Simulation summary

[HSE06 hybrid DFT] Rb₂₇Li₅Si₃₂ in P1: magnetic moment per atom = 0.0 μB/atom
[r²SCAN+rVV10] BaSe₃S₄ in P3: magnetic moment per atom = 0.0 μB/atom
[LAK] Mg₁₁Be₁₂Al₃Si₂₃P₄₇ in P1: magnetic moment per atom = 0.0 μB/atom
[r2SCAN meta-GGA] UNiSi₂ in Cmcm: magnetic moment per atom = 0.0 μB/atom [observed: saturation moment per atom = 0.28 μB (CeNiSi2 type)]